Computed values

Task: estimate the r2SCAN result for manganese substituting for aluminum at the metastable Σ5 (310)[001] symmetric tilt GB in θ-CuAl2 (most stable site, one solute atom per 0.91 nm²).
Answer: smallest Mn-Al spacing around the Mn solute 2.55 Å, smallest Mn-Cu spacing around the Mn solute 2.67 Å, atoms-in-molecules (AIM) charge of the Mn solute atom -0.02 e, Hirshfeld magnetic moment of the Mn solute 3.50 μ_B and Voronoi cell volume of the Mn solute 14.6 Å^3

Task: estimate the r2SCAN result for NiAl (CsCl prototype), Σ3 (111)[1-10] symmetric tilt grain boundary, Mn on Ni site (most stable site, one solute atom per 0.57 nm²).
Answer: smallest Mn-Al spacing around the Mn solute 2.55 Å, smallest Mn-Ni spacing around the Mn solute 2.67 Å, atoms-in-molecules (AIM) charge of the Mn solute atom -0.29 e, Hirshfeld magnetic moment of the Mn solute 3.20 μ_B and Voronoi cell volume of the Mn solute 12.4 Å^3